Calculated properties

r²SCAN+rVV10 with HSE06 band edges run on orthorhombic antimony(III) sulfide, B on the Sb site, on the 4c site with 6 S neighbours at a mean 2.84 Å, in the growth that favours it most, with chemical potentials relative to the elements of -0.54 eV for B and -0.14 eV for Sb (remark: a lower state may be missing; not checked against measurements) finished: formation energy with Fermi level at valence band top (charge -1) = 2.60 eV, formation energy with Fermi level at valence band top (charge -2) = 3.73 eV
rev-vdW-DF2 run on HCl* decomposition into Cl* + H* on nickel/silicon-terminated NiSi(111) with 6.9 Cl per nm² already adsorbed, 1.16 nm² cell (remark: not checked against measurements; the layer rearranges into a higher form than its reference, and a lower one may exist) finished: reaction energy (each species adsorbed separately) = -0.42 eV
optB88-vdW//rev-vdW-DF2 run on CH2NC(ads) → CH2(ads) + CN(ads) on η2-phase CuAl(001), Al/Cu-terminated, Miller indices referred to axes b < c < a (remark: the same calculation in rev-vdW-DF2 missed its lab check) finished: activation barrier from the adsorbed reactant = 1.08 eV
r2SCAN meta-GGA run on cubic yttrium(III) oxide (space group Ia-3, cubic), Cu on the Y site, on the Y site with 6 O neighbours at a mean 2.28 Å, net spin 2 μB at charge 0 and 1 μB at charge -1, in a metastable form at charge -1 (remark: the host also self-traps holes; such energies were too low in their lab check) finished: vertical emission energy if radiative (hole capture at charge -1) = 0.44 eV, vertical photoionization energy (hole release from charge 0) = 2.58 eV